Calculated properties

## amorphous indium gallium zinc oxide with an atomic ratio of In:Ga:Zn = 1:1:2, O atom (neighbours Ga at 1.85 Å (which has 5 O), In at 2.10 Å (5 O), In at 2.15 Å (6 O), Zn at 2.38 Å (5 O)), non-defective cell, melt-quench realization 5, spectrum broadened by 1 eV, photon energies calibrated using the experimental ZnO peak
r²SCAN with a full core hole results
remark: such values missed their lab check; a learned potential made the glass
oxygen K-edge XAS onset (0.25 Mb cross-section threshold): 532.22 eV
center of gravity of the O K-edge absorption from 528 to 548 eV: 538.37 eV
X-ray absorption peak energy E_p (O K edge, 1st of 3 peaks): 534.5 eV
O K-edge XAS peak position (peak 2 of 3): 537.1 eV
O K-edge photoabsorption peak location (no. 3 of 3): 539.3 eV

## amorphous In-Ga mixed oxide with a molar In-to-Ga ratio of 1:5, O atom (neighbours Ga at 1.88 Å (which has 5 O), In at 2.01 Å (4 O), In at 2.09 Å (6 O)), non-defective cell, melt-quench realization 7, spectrum broadened by 1 eV, photon energies calibrated using the experimental ZnO peak
LAK with a full core hole on r²SCAN geometries results
remark: such values missed their lab check; a learned potential made the glass
oxygen K-edge XAS onset (0.25 Mb cross-section threshold): 530.83 eV
center of gravity of the O K-edge absorption from 528 to 548 eV: 538.56 eV
X-ray absorption peak energy E_p (O K edge, 1st of 6 peaks): 531.3 eV
O K-edge XAS peak position (peak 2 of 6): 533.4 eV
O K-edge photoabsorption peak location (no. 3 of 6): 535.5 eV
X-ray absorption peak energy E_p (O K edge, 4th of 6 peaks): 537.9 eV

## amorphous InGaZnO4, hydroxyl's O at interstitial H (charge +1)
LAK with a full core hole on r²SCAN geometries results
remark: such values missed their lab check; a learned potential made the glass; some sites aren't minima in HSE06; some sites include a lasting rearrangement of the glass
O K-edge onset (σ = 0.25 Mb, 1 eV broadening, calibrated to expt. ZnO peak, avg. of 66 sites): 533.59 eV
O K-edge XANES onset energy (minimum across 66 sites, 0.25 Mb cross-section criterion, 1 eV broadening, energy scale aligned with the measured ZnO peak): 532.44 eV
O K-edge onset (σ = 0.25 Mb, 1 eV broadening, calibrated to expt. ZnO peak, max. of 66 sites): 534.47 eV
1σ(E_onset) for O K-edge absorption over 66 sites: 0.39 eV

## amorphous In-Zn mixed oxide with a molar In-to-Zn ratio of 1:2, O atom (neighbours Zn at 2.00 Å (which has 4 O), Zn at 2.05 Å (4 O), In at 2.20 Å (6 O), In at 2.22 Å (5 O)), non-defective cell, melt-quench realization 7, spectrum broadened by 1 eV, photon energies calibrated using the experimental ZnO peak
r²SCAN with half a core hole results
remark: such values missed their lab check; a learned potential made the glass
oxygen K-edge XAS onset (0.25 Mb cross-section threshold): 531.34 eV
center of gravity of the O K-edge absorption from 528 to 548 eV: 538.61 eV
X-ray absorption peak energy E_p (O K edge, 1st of 3 peaks): 534.3 eV
O K-edge XAS peak position (peak 2 of 3): 538.3 eV
O K-edge photoabsorption peak location (no. 3 of 3): 542.2 eV

## amorphous Ga-Zn mixed oxide with a molar Ga-to-Zn ratio of 1:5, O atom (neighbours Zn at 2.01 Å (which has 4 O), Zn at 2.01 Å (4 O), Zn at 2.02 Å (4 O), Zn at 2.06 Å (4 O)), non-defective cell, melt-quench realization 4, spectrum broadened by 1 eV, photon energies calibrated using the experimental ZnO peak
r²SCAN with half a core hole results
remark: such values missed their lab check; a learned potential made the glass
oxygen K-edge XAS onset (0.25 Mb cross-section threshold): 531.97 eV
center of gravity of the O K-edge absorption from 528 to 548 eV: 538.49 eV
X-ray absorption peak energy E_p (O K edge, 1st of 4 peaks): 534.7 eV
O K-edge XAS peak position (peak 2 of 4): 537.3 eV
O K-edge photoabsorption peak location (no. 3 of 4): 543.9 eV
X-ray absorption peak energy E_p (O K edge, 4th of 4 peaks): 546.9 eV

## amorphous indium gallium zinc oxide with an atomic ratio of In:Ga:Zn = 2:1:3, O atom (neighbours Zn at 1.83 Å (which has 4 O), Zn at 1.87 Å (4 O), In at 2.08 Å (5 O)), non-defective cell, melt-quench realization 7, spectrum broadened by 1 eV, photon energies calibrated using the experimental ZnO peak
LAK with a full core hole on r²SCAN geometries results
remark: such values missed their lab check; a learned potential made the glass
oxygen K-edge XAS onset (0.25 Mb cross-section threshold): 531.64 eV
center of gravity of the O K-edge absorption from 528 to 548 eV: 538.70 eV
X-ray absorption peak energy E_p (O K edge, 1st of 4 peaks): 533.9 eV
O K-edge XAS peak position (peak 2 of 4): 537.1 eV
O K-edge photoabsorption peak location (no. 3 of 4): 540.2 eV
X-ray absorption peak energy E_p (O K edge, 4th of 4 peaks): 544.0 eV

## amorphous indium gallium zinc oxide with an atomic ratio of In:Ga:Zn = 3:2:1, O atom (neighbours Ga at 1.87 Å (which has 5 O), In at 2.11 Å (6 O), In at 2.12 Å (6 O)), non-defective cell, melt-quench realization 7, spectrum broadened by 1 eV, photon energies calibrated using the experimental ZnO peak
r²SCAN with a full core hole results
remark: such values missed their lab check; a learned potential made the glass
oxygen K-edge XAS onset (0.25 Mb cross-section threshold): 531.93 eV
center of gravity of the O K-edge absorption from 528 to 548 eV: 538.44 eV
X-ray absorption peak energy E_p (O K edge, 1st of 2 peaks): 534.3 eV
O K-edge XAS peak position (peak 2 of 2): 538.3 eV

## amorphous In-Ga oxide (In:Ga = 2:1), O atom (neighbours Ga at 1.85 Å (which has 4 O), In at 2.19 Å (5 O), In at 2.20 Å (6 O), In at 2.39 Å (6 O); 2.52 Å from the defect) at an O vacancy (charge +2; the missing O was bonded to 3 In; nearest metals In at 1.8 Å, In at 2.1 Å, In at 2.5 Å, In at 3.3 Å and Ga at 3.3 Å), 1 eV broadening, energy scale calibrated to ZnO's measured peak
r²SCAN with a full core hole results
remark: such values missed their lab check; a learned potential made the glass; includes a lasting rearrangement of the glass
oxygen K-edge XAS onset (0.25 Mb cross-section threshold): 532.06 eV
center of gravity of the O K-edge absorption from 528 to 548 eV: 538.50 eV
X-ray absorption peak energy E_p (O K edge, 1st of 3 peaks): 533.4 eV
O K-edge XAS peak position (peak 2 of 3): 538.7 eV
O K-edge photoabsorption peak location (no. 3 of 3): 541.4 eV